[DFT (PBEsol)] CaTiO3 [R3m]: ρ_calc = 3.928 g/cm3, mean NN distance = 1.978 Å, unit-cell edge length a = 5.430 Å, lattice parameter c = 6.752 Å, average Ca-site bond length (12 nearest neighbors) = 2.742 Å; vs experiment: CaTiO3 (perovskite, Pnma): density = 3.98 g/cm³
[PET-OMAD-S (machine-learned potential)] Sr4IBr7 [Cm]: V/N = 38 Å³ per atom
[DFT (PBEsol)] FeCo3S8 [R-3]: V/N = 13 Å³ per atom
[DFT-LDA] GeS, 2D sheet: E_vac − E_CBM = 3.5 eV
[rSCAN] Cs2Pt [P63/mmc]: calculated bandgap energy = 2.0 eV
[Stillinger-Weber (force field)] CdZnTe2 [I-42d]: relative energy E_rel (reference: P-4m2 structure) = -3.72 meV/atom
[rev-vdW-DF2] CoNi4Cu5 [P-6m2], -2.25% biaxial strain in the (0001) plane (remark: doubtful): V/N = 11 Å³ per atom
[DFT (PBEsol)] Co3NiSi8 [I4/mmm], +1.5% biaxial strain in the (001) plane: electronic density of states near the Fermi level (within about 0.4 eV) = 0.268 states/eV per atom, E(ε) − E(0) = 3.792 meV/atom, avg. in-plane stress (+ = tension) = 3.395 GPa
[DFT (PBEsol)] YGa4N5 [R-3m]: calculated minimum vertical band gap = 0.690 eV
[DFT (PBEsol)] Mn3PtF8 [P-42m]: ρ_calc = 5.852 g/cm3, mean NN distance = 2.112 Å, unit-cell edge length a = 5.141 Å, lattice parameter c = 5.495 Å, average Pt-site bond length (4 nearest neighbors) = 2.176 Å
[DFT (PBE)] SnGeSeTe [R3m]: me* = 0.34 m_e
[DFT (PBE)] K2Au2I3F3 [Fmm2]: V/N = 36 Å³ per atom